DFT results

## Tl3PbNi4O14 in Pmma
DFT-r2SCAN results
remark: the magnetic order is undecided
net magnetization: 0.0 μ_B/atom

## Nb2VN3 in P-62m
DFT-r2SCAN results
net magnetization: 0.0 μ_B/atom